{"compound": "HgAuSc", "space_group": "P4/mmm, No. 123", "method": "TM", "density of states within about 0.2 eV of the Fermi level [states/eV per atom]": 0.487}
{"compound": "zinc-blende Sn₀.₅Ge₀.₅", "method": "AM05", "density of states within about 0.2 eV of the Fermi level [states/eV per atom]": 0.043, "shear modulus (Hill average) [GPa]": 31.07, "Young's modulus (Hill average) [GPa]": 77.41, "elastic constant C11 [GPa]": 80.78, "elastic constant C12 [GPa]": 35.76, "elastic constant C44 [GPa]": 38.55}